Calculated properties

Formula & Symmetry & System & Theory & Remark & Result & measured \\
\hline
MgFeMoO4 & Imma & - & r2SCAN+U & - & net magnetic moment μ 0.0 Bohr magnetons per atom & - \\
rhombohedral Mg5Co2Ni6Zn3 & #166 & - & DFT-r2SCAN & - & maximum magnetic moment on an individual atom 1.28 μ_B; spontaneous magnetization 0.00 T; unsigned degree of spin polarisation at EF 0.00 %; E(lowest non-FM order) − E(FM) -53 meV per magnetic atom & - \\
monoclinic NiCoSnO5 & #9 & - & r2SCAN+U+rVV10 & - & density 6.32 g/cm^3; energy relative to competing phases 153 meV per atom & - \\
cubic manganous fluoride (MnF2) & #227 & - & DFT-HSE06 & - & calculated energy gap 5.3 eV & MnF2 (rutile, P42/mnm): band gap = 9.0 eV \\
VCo3Pd2 & Pmmm & double counting: fixed, bands: pbesol, kelvin: 600 & PBEsol+DMFT at 600 K with a fixed double counting & - & percentage of magnetic-ion-derived states at the poorer edge of the DMFT gap Eg, reported as 0 if Eg is zero or set by a wide band 0.00 % & - \\
hexagonal Ni3TiO5 & #194 & - & r2SCAN+U & the magnetic order is undecided & maximum magnetic moment on an individual atom 1.68 μ_B; spontaneous magnetization 0.00 T; E(lowest non-FM order) − E(FM) -89 meV per magnetic atom & - \\
Hf3Te5 & C2/c & - & r2SCAN+rVV10 & - & net magnetic moment μ 0.0 Bohr magnetons per atom & - \\
full-Heusler Fe2TiGe & #225 & (1 1 1) facet, NM calculation & DFT-r2SCAN & may be polar & surface formation energy 3.2 J/m² & - \\